Calculated properties

Q: What does r2SCAN give for Cu on Ga's site next to Si on Ga's site in zinc-blende GaAs [F-43m] (charge -1) (remark: such values missed their lab check, which had only other elements; one k-point can split like atoms by about 0.3 eV)?
A: The mean initial-state Ga 2p binding energy shift of 2 atoms at 3.4 Å from the defect centre, relative to the pristine crystal is -0.23 eV, the mean initial-state Ga 2p binding energy shift of 2 atoms at 3.5 Å from the defect centre, relative to the pristine crystal is -0.27 eV, the mean initial-state Ga 2p binding energy shift of 2 atoms at 4.5 Å from the defect centre, relative to the pristine crystal is -0.38 eV, the mean initial-state Ga 2p binding energy shift of 4 atoms at 5.3 Å from the defect centre, relative to the pristine crystal is -0.40 eV and the Ga 2p binding energy shift relative to defect-free bulk in the initial-state approximation (single atom 5.9 Å from the defect centre) is -0.37 eV.

Q: What does r2SCAN give for V_O with 2 added H near the a-HfO2/a-SiO2 interface (within non-crystalline SiO2, 1.5 Å from interface no. 1) (remark: one site in one model; this method missed its lab check)?
A: The O–H interatomic distance, q = +2 is 0.992 Å, the harmonic O–H stretching wavenumber in charge state +2 is 3181 1/cm, the anharmonic O-H stretch LVM frequency, charge state +2 is 2841 1/cm, the harmonic ν(O-D) at q = +2 is 2316 1/cm and the anharmonic O-deuterium stretching vibrational frequency in the +2 charge state is 2138 1/cm.

Task: estimate the ωB97M-V with measured sublimation enthalpies and rev-vdW-DF2's formation energy of the solid result for the reaction 9 Cu(P(CH3)3)Cp(g) + 15/2 [AlH(CH3)2]2(g) → Cu9Al4(s) + 3 Al(CH3)2Cp(g) + 8 Al(CH3)3(g) + 6 CpH(g) + 9 P(CH3)3(g) + 9/2 H2(g) (remark: this method missed its lab check).
Answer: reaction enthalpy ΔH at T = 298 K -1.26 eV

Q: What does r2SCAN on r2SCAN+rVV10 geometries give for an S atom (bonded to O and Cl, and to O of the surface; accepting an H bond from O) of intact adsorbed SOCl2 on hydroxylated monoclinic HfO2(-111), with 2.3 terminal OH and 2.3 bridging OH per nm² (coverage 0.76 per nm²) (remark: partly dissociated, with a bond stretched by over 18%; at best metastable, as a reacted form is lower)?
A: The ground-state partial charge on S from Bader analysis is 2.14 e.

Q: What does DD-r2SCAN give for a pair made of a substitutional Al impurity and a substitutional In impurity (Al_Si–In_Si) in diamond cubic Si [Fd-3m] (spin state with total moment 0 μB for defect charge 0 and 1 μB for defect charge -1) (remark: such barriers missed their lab check, and real ones can be far lower)?
A: The Marcus barrier for conduction-band electron capture by the 0 charge state is 0.21 eV and the E_b (Marcus), hole capture, q = -1 is 0.17 eV.

Task: estimate the result of a mean-field microkinetic model on r2SCAN+rVV10//rev-vdW-DF2 (worse than guessing on published processes) for thermal atomic layer deposition of Rh on Rh(111) from RhF6 and Al(CH3)3, with RhF6 dosed first (doses: 10 Pa for 2 s then 100 Pa for 10 s, with 5 s purges) (remark: this model missed its lab check; the slab's lower magnetic state isn't used; no growth of Rh, with solid C favoured; that may be false, as this functional puts deposition too far uphill).
Answer: net growth per cycle of rhodium at a deposition temperature of 100 °C 0.00 atoms/nm², net growth per cycle of rhodium at a deposition temperature of 200 °C 0.00 atoms/nm², net growth per cycle of rhodium at a deposition temperature of 300 °C 0.00 atoms/nm² and net growth per cycle of rhodium at a deposition temperature of 400 °C 0.00 atoms/nm²

Task: estimate the HSE06 result for N on O's site near the interface of amorphous Al2O3 on amorphous InGaZn4O7 (0.3 Å into the amorphous Al2O3 from interface 1, at a site bonded to 1 Al + 1 Ga + 2 Zn) (remark: one site in one model).
Answer: total spin magnetic moment (q = +4) 1 Bohr magnetons, nearest-neighbour distance of the N atom (N–O), q = +4 1.307 Å, intrinsic atomic orbital (IAO) partial charge of N in charge state +4 0.11 e and max. Hirshfeld spin per atom (N, q = +4) 0.47 Bohr magnetons

Task: estimate the PBEsol on HSE06 geometries result for vanadium (V, which isn't a vacancy) on Al's site in wurtzite AlN [P63mc] (charge -1, spin 3/2, about C1 symmetry, nucleus: Al with 4 N at 1.84 to 1.90 Å, 3.13 Å from the atom with the most spin) (remark: the isotropic part lacks core polarization).
Answer: ²⁷Al Fermi contact coupling A_iso 8.91 MHz and b(²⁷Al) = (A_∥ − A_iso)/2 0.65 MHz

Task: estimate the r2SCAN+rVV10 result for Br/1H-MoS2 (one Br atom, pristine free-standing monolayer) (at its landing spot on the sheet) (remark: within the noise).
Answer: 2nd highest guest harmonic frequency in the rigid-sheet approximation 23 1/cm and harmonic wavenumber ν̃ of the 3rd highest guest mode (rigid sheet) 2 1/cm

Q: What does PBEsol (partly with r2SCAN force constants) + T-matrix and Boltzmann transport give for a Bi-on-Si substitution (Bi_Si) in beta-Si3N4 (Bi shifted off its lattice site (interstitial-like, adjacent vacancy), net defect charge -1, no phonon scattering by carriers, direction-averaged) (remark: the same calculation in r2SCAN missed its lab check on dopants that give free carriers; the defect's scattering is probably a little low; this method makes the pure crystal's conductivity far too high; a defect's relative effect may be much too large)?
A: The threshold defect concentration (10% decrease in lattice thermal conductivity κ_lat, 300 K) is 1.8e+18 cm⁻³ and the threshold defect concentration (50% decrease in lattice thermal conductivity κ_lat, 300 K) is 2.8e+19 cm⁻³.

Q: What does r2SCAN+rVV10 give for a slab model of the monoclinic ZrO2 (111) surface (P21/c, free-standing, 6 cation layers) (clean film with 1 Sr on the Zr sublattice and 1 O vacancy per cell (A = 49 Å²), Sr in the cation layer nearest the vacuum) (remark: not checked against measurements)?
A: The doping reaction energy (reactant: rock-salt SrO, by-product: monoclinic ZrO2) is -0.634 eV per Sr and the vacuum-level offset of the doped film minus that of the undoped film (dopant-side face relative to the opposite face) is -0.34 eV.

Task: estimate the HSE06-D3(BJ)//r2SCAN+rVV10 result for the reaction O-Si(SiCl3)Cl2* + H2 → O-SiH(SiCl3)Cl* + HCl (co-reactant's ligand exchange; following O-H* + Si2Cl6 → O-Si(SiCl3)Cl2* + HCl; the grafted Si is bonded to one O of the surface; SiCl3 = trichlorosilyl) on OH-terminated α-cristobalite SiO2(101) with 4.9 OH nm⁻² as single silanols (simulation box cross-sectional area: 1.63 nm2) (remark: not checked against measurements).
Answer: initial-state adsorption energy ΔE_ads (negative if energetically favourable) -0.09 eV, reaction energy with reactants and products at infinite separation 0.92 eV, reaction energy ΔE_r before product desorption, referenced to the separated reactants 0.67 eV and volatile by-product desorption energy 0.25 eV

Q: What does harmonic transition-state theory on RPBE//rev-vdW-DF2 give for AlHF(ads) → AlF(ads) + H(ads) on Al-terminated Ni2Al3(10-11)?
A: The log10 k_fwd (s⁻¹) at 200 °C is 8.9, the log10 k_fwd (s⁻¹) at 300 °C is 9.6, the log10 k_fwd (s⁻¹) at 400 °C is 10.1 and the log10 of the site-normalized backward rate constant in s⁻¹ at unit coverages, 300 °C is 7.0.

Q: What does PBEsol on r2SCAN geometries give for interstitial Pd diffusion in Ta [P42/mnm] (remark: not checked against measurements)?
A: The solution energy at the highest saddle point, relative to bulk Pd is 3.55 eV.

Q: What does RPBE ΔSCF on r2SCAN+rVV10 geometries give for an O atom (bonded to N, and to Al of the surface) of intact adsorbed N2O on uncovered (111) face of aluminum (adsorbed at an areal density of 0.91/nm²) (remark: not checked against measurements; at best metastable, as a reacted form is lower)?
A: The BE(O 1s) + Φ(adsorbate-free surface) − BE(O 1s, O bonded to N in N2O gas) is -6.55 eV.

Q: What does r2SCAN give for an ordered alloy with Pb on 1 of 16 W sites in W [Im-3m] (neutral W15Pb cell of symmetry Pm-3m, in tension along [100], other stresses relaxed)?
A: The bond length d of the most stretched W–W pair at a tensile strain of 0% is 3.264 Å, the bond length d of the most stretched W–W pair at a tensile strain of 1% is 3.301 Å, the bond length d of the most stretched W–W pair at a tensile strain of 2.5% is 3.357 Å, the bond length d of the most stretched W–W pair at a tensile strain of 5% is 3.453 Å, the bond length d of the most stretched W–W pair at a tensile strain of 7.5% is 3.551 Å and the bond length d of the most stretched W–W pair at a tensile strain of 10% is 3.653 Å.